* GaBSb2 (P3m1): MACE-MPA-0 (machine-learned potential) volume 24 Å^3/atom
* WNbO4, (100)-oriented film, approximately 10 Å in thickness, {110}-oriented in the parent tetragonal frame, selenium in place of the outermost oxygen: DFT (PBEsol) D(E) averaged from about 0.2 eV below to about 0.2 eV above EF 0.512 states/eV per atom
* rhombohedral Zn2CdMgS4 (#160): PBE+D3(BJ) calculated largest eigenvalue gap in the neighborhood of the Fermi level 1.711 eV, calculated ε(lowest unoccupied) − ε(highest occupied) 1.711 eV
* trigonal Si4Ge3Sn (#156), aluminum replacing silicon (next to 4 Si), with 25% aluminum: r2SCAN meta-GGA D(E) averaged from about 0.4 eV below to about 0.4 eV above EF 0.232 states/eV per atom
* monoclinic H4MgCdO4 (#12), isolated sheet, 2-layer: r²SCAN+D4 hole effective mass (harmonic mean over directions) 1.121 mₑ
* monoclinic ThTe2I2 (#12), isolated sheet, 3-layer: DFT (PBEsol) calculated smallest valence-to-conduction band gap at the same k-point 0.976 eV
* niccolite (nickel arsenide), (11-20) face, 5.4 Å slab: DFT-LDA (remark: doubtful: it includes the strain energy of another functional's geometry) γ_surf 1.4 J/m^2
* SnSe2, neutral Sn-on-Se antisite in a sheet, under +1.5% of biaxial strain in its plane, 36-atom cell: DFT (PBEsol) z_max − z_min of the atomic positions 3.958 angstrom, average outward displacement of the defect's nearest neighbors 0.173 angstrom, displacement d_max of the most displaced host atom 0.725 angstrom